Calculated properties

[r2SCAN] rhombohedral Ti2WRe5 (#166), (12-38) slab: E_surf = 3.49 J/m2
[r2SCAN] hexagonal TiTa4N6 (#182), (21-30) slab: E_surf = 2.58 J/m2
[r2SCAN] rhombohedral InGaTe2 (#160), (01-18) slab (remark: may be polar): E_surf = 0.32 J/m2
[r2SCAN] tetragonal Cu2SiP2 (#122), (112) slab: E_surf = 0.88 J/m2
[r2SCAN] tetragonal Mg5Tl2Ga (#140), (301) slab: E_surf = 0.62 J/m2
[r2SCAN] cubic TiRe2Al (#225), (211) slab: E_surf = 2.17 J/m2
[r2SCAN] hexagonal vanadium(II) sulfide (#194), (10-10) slab: E_surf = 1.22 J/m2
[r2SCAN+rVV10] tetragonal InAlP2 (#115), (100) slab: E_surf = 1.00 J/m2